Simulation summary

At the GGA-PBEsol level, substitutional arsenic on the germanium site (AsGe) (4-fold site) in InIr<sub>4</sub>Sr<sub>2</sub>Ge<sub>3</sub> [C222] (1 of 9 replaced) shows a substitution energy of 0.18 eV.

According to r²SCAN, substitutional niobium on the titanium site (NbTi) in Sn<sub>3</sub>TiSr [P6<sub>3</sub>/mmc] (1 of 6 replaced) has a substitution energy of 0.32 eV.

According to TM, Cu substituting for Mg in MgB4 [Pnma] (1 in 8) (remark: doubtful: it includes the strain energy of another functional's geometry) has a substitution energy of 1.85 eV.

According to PET-OMAD-S (machine-learned potential), substitutional phosphorus on the sulfur site (PS) in Pd<sub>3</sub>S [Cmcm] (1 of 8 replaced) has a substitution energy of -0.47 eV.

At the r2SCAN+D3(BJ) level, As substituting for S in SiSSe [P-1] (1 in 12) shows a substitution energy of 2.15 eV.

According to GGA-PBEsol, substitutional iodine on the sulfur site (IS) (site 1 of 6) in In<sub>2</sub>Na<sub>2</sub>SiS<sub>6</sub> [Cc] (1 of 24 replaced) has a substitution energy of 1.29 eV.

At the GGA-PBEsol level, F substituting for O in Ba2ZrSnO6 [I4/mmm] (1 in 18) shows a substitution energy of 1.17 eV.

At the HSE level, substitutional cadmium on the bismuth site (CdBi) in eulytine (bismuth orthosilicate) (1 of 8 replaced) (remark: doubtful: it includes the strain energy of another functional's geometry) shows a substitution energy of 2.87 eV.

According to MACE-MPA-0 (machine-learned potential), Cr substituting for Sn in Ta3Sn [Pm-3n] (1 in 8) has a substitution energy of 0.87 eV.

At the DFT-LDA level, substitutional antimony on the selenium site (SbSe) in a sheet of MoWS<sub>3</sub>Se (1 of 6 replaced) (remark: doubtful: it includes the strain energy of another functional's geometry) shows a substitution energy of 2.15 eV.

According to r²SCAN, substitutional arsenic on the oxygen site (As<sub>O</sub>) (5-fold site) in palmierite-type barium orthovanadate (1 of 16 replaced) has a substitution energy of 6.65 eV.

According to GGA-PBEsol, substitutional scandium on the germanium site (ScGe) in Ti<sub>5</sub>Ge<sub>3</sub> [P6<sub>3</sub>/mcm] (1 of 12 replaced) has a substitution energy of 3.72 eV.

At the HSE level, substitutional sulfur on the carbon site (SC) in PtMo<sub>2</sub>C [P-3m1] (1 of 9 replaced) shows a substitution energy of 2.22 eV.

At the GGA-PBEsol level, substitutional cobalt on the iron site (CoFe) (next to 4 Fe and 8 Ni) in Ni<sub>4</sub>Fe<sub>5</sub> [I4/mmm] (1 of 15 replaced) shows a substitution energy of -0.14 eV.

At the PET-OMAD-S+D3(BJ) (machine-learned potential) level, substitutional antimony on the tellurium site (SbTe) in YAsTe [Pnma] (1 of 8 replaced) shows a substitution energy of 1.39 eV.

At the PET-OMat-S (machine-learned potential) level, substitutional cobalt on the nickel site (CoNi) (site 1 of 2) in Ni<sub>2</sub>Pd<sub>2</sub>TiHf<sub>2</sub>Sb<sub>4</sub> [P1] (1 of 6 replaced) shows a substitution energy of 0.23 eV.

According to r²SCAN, substitutional zinc on the silver site (ZnAg) in GaAg<sub>2</sub>SrGe [I4mm] (1 of 10 replaced) has a substitution energy of -0.25 eV.

According to OFR2, N substituting for C in Hf4AuC2S [P-6m2] (1 in 8) (remark: doubtful: it includes the strain energy of another functional's geometry) has a substitution energy of -1.48 eV.

According to GGA-PBEsol, substitutional silver on the niobium site (AgNb) in L12 Ru<sub>3</sub>Nb (1 of 8 replaced) (remark: doubtful) has a substitution energy of 3.10 eV.

According to MS1, substitutional strontium on the barium site (SrBa) in AlPtCaBa [R3m] (1 of 7 replaced) (remark: doubtful: it includes the strain energy of another functional's geometry) has a substitution energy of -0.11 eV.

At the HSE level, substitutional vanadium on the silicon site in wurtz-stannite HgCu<sub>2</sub>SiS<sub>4</sub> (1 of 4 replaced) shows a substitution energy of -0.38 eV.

According to vdW-DF-cx, Pb substituting for Au in TiAu4 [C2/m] (1 in 24) (remark: doubtful: it includes the strain energy of another functional's geometry) has a substitution energy of 1.88 eV.

At the HSE level, substitutional lead on the silver site (PbAg) (site 2 of 2) in SnAg<sub>2</sub>MgTe<sub>4</sub> [I-4] (1 of 8 replaced) (remark: doubtful) shows a substitution energy of 0.92 eV.

At the SCAN+rVV10 level, substitutional lead on the aluminum site (PbAl) in AlZnCu<sub>2</sub>Se<sub>4</sub> [I-42m] (1 of 4 replaced) (remark: doubtful: it includes the strain energy of another functional's geometry) shows a substitution energy of 1.94 eV.